cubic Ga8As7P (space group F-43m), silicon substitutional on gallium, at (0.13, 0.13, 0.13), Wyckoff 16e, for the growth condition that minimizes the defect's E_f; r²SCAN with HSE06 band edges; formation energy E_f of the defect with charge +1 for a Fermi level at the top of the valence band -0.42 eV; formation energy E_f of the defect with charge 0 for a Fermi level at the top of the valence band 1.07 eV; formation energy E_f of the defect with charge -1 for a Fermi level at the top of the valence band 3.26 eV
Ba3Si2B6O16 (space group P-1), Al on Si's site, in the growth that favours it most; r²SCAN with HSE06 band edges (remark: further charges may be stable); formation energy E_f of the defect with charge 0 for a Fermi level at the top of the valence band 1.11 eV; formation energy E_f of the defect with charge -1 for a Fermi level at the top of the valence band 2.69 eV